DFT results

α-quartz SiO2, V_Si center, net spin 0 μB at charge 0 and 1 μB at charge -1, in a metastable form at charge 0 by DD-r²SCAN (remark: may be a broken-symmetry spin state; one charge is never the lowest (negative U); one vibration describes it poorly; such values missed their lab check) → Huang–Rhys factor in charge state 0, starting from the geometry of charge state -1 120, effective harmonic phonon energy of the q = 0 potential energy curve in the 0/-1 configuration coordinate diagram 18 meV, Huang–Rhys factor in charge state -1, starting from the geometry of charge state 0 62, effective harmonic phonon energy of the q = -1 potential energy curve in the 0/-1 configuration coordinate diagram 25 meV, emission linewidth at 0 K for hole capture by the -1 charge state 0.56 eV
monoclinic HfO2 [P21/c], interstitial N, net spin 0 μB at charge -1 and 1 μB at charge -2 by r2SCAN (remark: one charge is never the lowest (negative U); one vibration describes it poorly; from an extrapolated curve; such values missed their lab check) → Huang–Rhys factor in charge state -2, starting from the geometry of charge state -1 100
beta-Si3N4 [P63/m], Ge on Si's site next to a vacancy of N, on the N site with 3 Si neighbours at a mean 1.73 Å, net spin 0 μB at charge +3 and 1 μB at charge +2 by DD-r²SCAN (remark: one charge is never the lowest (negative U); one vibration describes it poorly; such values missed their lab check) → Huang–Rhys factor in charge state +3, starting from the geometry of charge state +2 83, effective harmonic phonon energy of the q = +3 potential energy curve in the +3/+2 configuration coordinate diagram 18 meV, Huang–Rhys factor in charge state +2, starting from the geometry of charge state +3 81, effective harmonic phonon energy of the q = +2 potential energy curve in the +3/+2 configuration coordinate diagram 26 meV, luminescence band width at 0 K for capture of an electron by the defect with charge +3 0.53 eV